{"compound": "Ru2Si", "system": "slab model of the (010) surface, around 8 angstroms thick, outermost ruthenium swapped out for cobalt", "method": "HSE06 hybrid DFT", "remark": "doubtful", "electron work function [eV]": 4.33}
{"compound": "WMo", "system": "slab model of the (111) surface, around 7 angstroms thick, outermost tungsten swapped out for tantalum", "method": "HSE06 hybrid DFT", "electron work function [eV]": 3.66}
{"compound": "SrZn", "space_group": "Pnma", "system": "(001) surface, 6.2 Å film", "method": "r²SCAN+D3(BJ)-ATM", "electron work function [eV]": 2.75}
{"compound": "PtNb2S6", "system": "neutral point defect Vac_Nb in a sheet, 27 atoms per supercell", "method": "WC", "electron work function [eV]": 5.20}
{"compound": "Ba4CaZn", "system": "slab model of the (101) surface, around 8 Å in thickness, indices relative to the ordered structure's axes", "method": "v2-sregTM", "electron work function [eV]": 2.44}
{"compound": "In3SeF7", "system": "neutral F vacancy (site 1 of 3) in a sheet, 33-atom cell", "method": "DFT-LDA", "remark": "doubtful", "electron work function [eV]": 4.61}
{"compound": "Ti3Nb2Ru5(101) surface", "space_group": "P4/mmm, No. 123", "system": "thickness t = 6.0 Å", "method": "r²SCAN+SOC", "electron work function [eV]": 3.98}
{"compound": "HfTaNb(100) surface", "space_group": "I4mm, No. 107", "system": "thickness t = 6.7 Å", "method": "DFT (PBEsol)", "electron work function [eV]": 3.64}
{"compound": "Ir8Rh", "system": "slab model of the (100) surface, approx. thickness: 8 Å, orientation: {110} (parent cubic basis), substitution: Co for outermost Ir", "method": "r2SCAN meta-GGA", "electron work function [eV]": 4.52}
{"compound": "Ti4AgAl5(110) surface", "space_group": "P4/mmm, No. 123", "system": "thickness t = 6.0 Å", "method": "HSE06 hybrid DFT", "electron work function [eV]": 4.18}
{"compound": "Rh2Co3Ni", "space_group": "P3m1", "system": "(11-20) surface, 5.1 Å film", "method": "DFT (PBEsol)", "electron work function [eV]": 4.68}
{"compound": "Mn4Al3", "system": "(001) film, about 10 Å thick ({100} on the underlying cubic axes)", "method": "r2SCAN meta-GGA", "electron work function [eV]": 3.59}
{"compound": "NiSi2", "system": "(311) film, about 15 Å thick, with Al for the outermost Si", "method": "r2SCAN meta-GGA", "electron work function [eV]": 4.79}
{"compound": "CaSn2Bi2(001) surface", "space_group": "Cmcm, No. 63", "system": "thickness t = 9.2 Å", "method": "DFT-LDA", "electron work function [eV]": 3.98}
{"compound": "RuNi4Ga5(110) surface", "space_group": "P4/mmm, No. 123", "system": "thickness t = 6.2 Å", "method": "DFT (PBEsol)", "electron work function [eV]": 4.82}
{"compound": "Hf3SnSe6Te2", "system": "point defect Br_Te (next to 3 Hf) in a sheet, 1-in-6 replacement", "method": "HSE06 hybrid DFT", "remark": "doubtful", "electron work function [eV]": 5.35}